YAlO3 (space group R3), neutral Al-on-Y antisite (site 1 of 2), 40-atom cell, from the pure elements by PBE => formation enthalpy 3.15 eV
intermetallic TaNbCo4 (space group F-43m), neutral Co(Nb), relative to the pure elements, supercell of 24 atoms by PBEsol => formation enthalpy 0.71 eV
Sn2S3Te (space group Ima2), neutral V(S) (site 2 of 2), relative to the pure elements, supercell of 24 atoms by PBEsol => formation enthalpy 1.33 eV
Co4GeSi3 (space group R3), neutral V(Ge), relative to the pure elements, supercell of 32 atoms by MACE-MPA-0 (machine-learned potential) => formation enthalpy 1.16 eV
thallium vanadium carbide TlVC2 (space group R3m), neutral v(C) (3-fold site), relative to the pure elements, supercell of 28 atoms by BLYP (remark: doubtful: it includes the strain energy of another functional's geometry) => formation enthalpy 0.81 eV
hafnium vanadium nitride HfVN2 (space group P-6m2), neutral H(i), relative to the pure elements, supercell of 32 atoms by AM05 (remark: doubtful: it includes the strain energy of another functional's geometry) => formation enthalpy 0.49 eV
Al2Rh (space group P4/mmm), neutral Rh interstitial, 24-atom cell, Al-rich by WC => formation enthalpy -0.18 eV
InGaB2N4 (space group I-4), neutral In(B) (site 2 of 2), relative to the pure elements, supercell of 32 atoms by SevenNet-0 (machine-learned potential) => formation enthalpy 4.92 eV
W2Mo2Se3Te5 (space group P3m1), neutral V(Se) (site 2 of 3), relative to the pure elements, supercell of 36 atoms by rev-vdW-DF2 => formation enthalpy 3.67 eV
HfSeTe, neutral V(Te) in a sheet, +4.8% in-plane biaxial strain, 36-atom supercell, referenced to the pure elements by PBE => formation enthalpy 2.17 eV
Ga2Al3PSb4 (space group Cm), neutral Sb vacancy (next to 1 Al and 3 Ga), 30-atom cell, from the pure elements by LDA (remark: doubtful: it includes the strain energy of another functional's geometry) => formation enthalpy 3.40 eV
Hf5CN4 (space group I4/m), neutral N(i), relative to the pure elements, supercell of 30 atoms by PBE => formation enthalpy 2.79 eV
molybdenum disulfide (MoS2), neutral S(Mo) in a sheet, -2.4% in-plane biaxial strain, 36-atom supercell, S-rich conditions by PBE => formation enthalpy 4.03 eV
barium silver titanium sulfide BaAg2TiS4 (space group I222), neutral Ti(Ag), relative to the pure elements, supercell of 32 atoms by LDA => formation enthalpy -0.63 eV
zinc germanium nitride (ZnGeN2) (space group R-3m), neutral V(Ge), relative to the pure elements, supercell of 28 atoms by MACE-MPA-0 (machine-learned potential) => formation enthalpy 2.48 eV
InAl5As6 (space group P3m1), neutral Al vacancy (site 3 of 5), 48-atom cell, from the pure elements by SevenNet-0+D3(BJ) (machine-learned potential) => formation enthalpy 2.51 eV
SnSi4C5 (space group R3m), neutral Si vacancy (site 2 of 4), 40-atom cell, from the pure elements by PBEsol => formation enthalpy 7.08 eV
AlB2-type HfB2 (space group P6/mmm), neutral Hf vacancy, 24-atom cell, B-rich by r2SCAN => formation enthalpy 2.24 eV
rutile germanium dioxide, neutral V(O), germanium-rich, 24 atoms/cell by PBEsol => formation enthalpy 2.04 eV
C11b tungsten disilicide, neutral W(Si), biaxially strained by -1.2% in the (001) plane, supercell of 27 atoms, tungsten-rich by PET-OMAD-S (machine-learned potential) => formation enthalpy 2.56 eV
W2Mo2SSe7 (space group Cm), neutral Mo vacancy (site 1 of 2), 24-atom cell, from the pure elements by rev-vdW-DF2 (remark: doubtful: it includes the strain energy of another functional's geometry) => formation enthalpy 4.77 eV
gallium indium nitride Ga5InN6 (space group P3m1), neutral V(N) (site 5 of 6), relative to the pure elements, supercell of 48 atoms by LDA (remark: doubtful: it includes the strain energy of another functional's geometry) => formation enthalpy 3.85 eV
Ge (space group P-3m1), neutral Ge interstitial, 36-atom cell, from the pure elements by Tersoff (force field) => formation enthalpy 3.92 eV
barium hafnium lead oxide Ba3HfPb2O9 (space group P4/mmm), neutral V(Pb), relative to the pure elements, supercell of 30 atoms by r2SCAN => formation enthalpy 9.05 eV